Calculated properties

formula & method & result \\
\hline
atom of phosphorus inserted among 2 Ti, 3 Ge and 1 Si neighbours in a void of the amorphous Ti$_{0.50}$(Si,Ge)0.50 contact film on Si$_{0.5}$Ge$_{0.5}$ (sample no. 20, site no. 1) & PET-MAD (a learned potential, unrelaxed) & segregation energy from the bulk 2.06 eV \\
O/Pd(111) (ε = -2.5%) & PET-MAD (a learned potential) & O adsorption energy at 1/4 ML -2.09 eV; O adsorption energy from 1/4 to 1/2 ML -1.32 eV; O adsorption energy from 1/2 to 1 ML 0.189 eV; upright O vibration at 1/4 ML 486 cm⁻¹ \\
chemisorbed oxygen on Ni(111) & r2SCAN (our DFT code) & O adsorption energy at 1/4 ML -2.42 eV; O adsorption energy from 1/4 to 1/2 ML -1.70 eV; O adsorption energy from 1/2 to 1 ML 0.0172 eV; change in work function at 1/4 ML 0.89 eV; upright O vibration at 1/4 ML 514 cm⁻¹ \\
Ga dopant occupying Si site 3 in plane 1 of an amorphous Ti$_{0.33}$Si$_{0.67}$ contact to Si (2 Ti and 4 Si nearest neighbors, sample 2) & r2SCAN (VASP, relaxed, force limit: 0.01) & segregation energy from the bulk -1.10 eV; shift of the electron barrier 0.0567 eV; volume added by the dopant -2.38 Å³ \\